First-principles data

r²SCAN+rVV10 predicts that a surface Cu atom (bonded to 9 Cu, and to I and Zr of the adsorbate; 0.1 Å above the adsorbate-free surface's top heavy atom; one of 2 alike) beside intact adsorbed ZrI4 on bare Cu(111) (coverage 1.14 per nm²) has a shortest bond length Cu-Cu of 2.51 Å, a longest bond length Cu-Cu of 2.62 Å, a bond length Cu-I (to the adsorbate) of 2.70 Å and a bond length Cu-Zr (to the adsorbate) of 3.23 Å.
r²SCAN+rVV10 gives a free-standing (010) film of 6 cation layers cut from polar orthorhombic (Pca21) ZrO2 (polar axis c, with 2 NH3 taken up on each face per 27 Å² cell) (remark: not checked against measurements; sensitive to the arrangement of H; the k-mesh can miss a band edge) an electron affinity (from the bulk band edge, mean of both faces) of 0.95 eV.